DFT results

| crystal | symmetry | case | functional | remark | result |
|---|---|---|---|---|---|
| PbGeP2 | I-42d | - | DFT-r2SCAN | - | length of lattice vector a 6.773 Å; length of lattice vector c 8.341 Å; calculated density 5.933 g cm⁻³; mean nearest-neighbour distance 2.481 Å |
| hafnium gallium oxide (Hf₄GaO₈) | F4̄3m | biaxial ε∥ = -1%, (001) plane | BLYP | - | calculated band gap Eg 0.00 eV |
| NbW2S5Te | Cm | -1.5% biaxial strain in the (010) plane, other dimensions held | GFN1-xTB (tight binding) | - | near-Fermi-level density of states (DOS, window half-width ≈ 0.2 eV) 0.740 states/eV per atom; E_strained − E_unstrained 4.501 meV per atom; ⟨σ∥⟩ (tension positive) -2.909 GPa |
| barium niobium oxide (Ba₃NbO₅) | Immm | - | MACE-MPA-0 (machine-learned potential) | without LO-TO splitting | ω_max(Γ) 455 1/cm |